DFT results

With r2SCAN+rVV10, we obtain for acetylacetone (enol) adsorbed on bare Si0.5Ge0.5(100), with buckled dimers (p(2×2)) (coverage 0.82 × 10¹⁴ cm⁻², molecular state) (remark: one random arrangement of the alloy) a net Bader charge on the adsorbate of -1.05 e and a vacuum level shift on adsorption of -0.41 eV.
Calculations on MoCl2 adsorbate on the silicon-terminated (112) face of tetragonal-phase MoSi2 with rev-vdW-DF2 yield a net Bader charge on the adsorbate of -0.98 e, a work function change on adsorption (one adsorbate per 1.24 nm²) of 0.24 eV and a highest harmonic wavenumber of the adsorbate of 295 cm-1.
Calculations on SiF3 adspecies on the Si termination of C54 TiSi2(111) with rev-vdW-DF2 yield a net Bader charge on the adsorbate of -0.46 e, a work function change on adsorption (one adsorbate per 1.36 nm²) of 0.67 eV and a highest harmonic wavenumber of the adsorbate of 825 cm-1.
With r2SCAN+rVV10, we obtain for adsorbed CF4 on alpha-quartz SiO2(0001), 9.7 geminal SiOH/nm² (coverage 0.70 × 10¹⁴ cm⁻², molecular state) a net Bader charge on the adsorbate of -0.01 e and a vacuum level shift on adsorption of -0.05 eV.